Calculated properties

According to rev-vdW-DF2//r2SCAN+rVV10, the reaction HBr(g) → Br(surface) + 1/2 H2(g) on Br/Nb(110) with 1.1 Br atoms nm⁻² adsorbed on the originally clean surface (0.92 nm² slab cell) (remark: r2SCAN+rVV10 missed its lab check) has an average reaction energy from zero to this coverage of -2.75 eV. According to r²SCAN, a substitutional silicon impurity at the aluminum site in Ru2Al3 (I4/mmm, No. 139) (energetically preferred site among the inequivalent ones) has a QTAIM atomic charge q(Si) of 0.10 e, a Si site moment, m(Si) of 0 μB, a defect relaxation volume of -2.1 Å3, a minimum Si-Ru distance of 2.44 Å and a minimum Si-Al distance of 2.69 Å. According to r2SCAN on HSE06 geometries, Cr on Ge's site in diamond-cubic Ge (Fd-3m) (at the measured lattice, charge -1, spin 3/2, about C3v symmetry, nucleus: Ge with 3 Ge at 2.42 to 2.46 Å and 1 Cr at 2.46 Å, 2.46 Å from the atom with the most spin, mean of 3 alike) (remark: may be spin-contaminated; sensitive to the k-mesh; the isotropic part lacks core polarization) has a ⁷³Ge Fermi contact hyperfine interaction of 25.8 MHz and a ⁷³Ge anisotropic hf coupling A_aniso (A∥ = A_iso + 2A_aniso) of 2.05 MHz. According to r2SCAN with HSE06 band edges + a polaron self-interaction correction, a substitutional gadolinium impurity at the hafnium site in hafnon (hafnium orthosilicate) (at the chemical-potential limit giving the lowest formation energy, Δμ(Gd) = -8.08 eV, Δμ(Hf) = -9.21 eV (elemental references)) (remark: the guest's 4f shell is frozen; not checked against measurements) has a formation energy (charge 0, Fermi level at VBM) of 2.38 eV. At the BEEF-vdW on rev-vdW-DF2 geometries level, an ordered monolayer of the thiol C11H25NS (R-SH → RS* + ½ H2, R = 11-aminoundecyl) on bare Ir(111) surface (5.24 × 10¹⁴ molecules/cm², 1 per cell) (remark: not checked against measurements) shows a bare-substrate work function of 5.72 eV. At the r2SCAN+rVV10 level, RuCp2 adsorbed on bare TaC(100) (coverage 0.78 per nm², intact) (remark: this method missed its lab check; partly dissociated, with a bond stretched by over 18%) shows an Ead (negative values indicate attraction to the surface) of -1.03 eV. According to HSE06 ΔSCF on r2SCAN+rVV10 geometries, a surface O atom (bonded to 2 Zr, and to Si of the adsorbate; 0.1 Å above the adsorbate-free surface's top heavy atom) beside intact adsorbed SiF4 on clean monoclinic ZrO2(-111) surface (areal coverage of 0.75 per square nanometer) (remark: its lab check passed, but had no case like this; at best metastable, as a reacted form is lower) has an O 1s core-level binding energy (CLBE, from the surface's pre-adsorption vacuum level, aligned to one measured peak) of 536.05 eV and an O 1s binding energy shift relative to the substrate peak of 0.87 eV. At the r²SCAN level, the recoil ejection of H from the surface of a-Si2N2O bearing 1.7 NH2, 3.4 OH and 3.4 NH per nm² (H recoil perpendicular to and away from the surface, outermost site, 1 H–N surface bond, cell area 1.18 nm², 0 K) (remark: a learned potential made the glass; on a coarse k-mesh that may miss the band edges) shows a theoretical slab band gap before the recoil of 4.48 eV.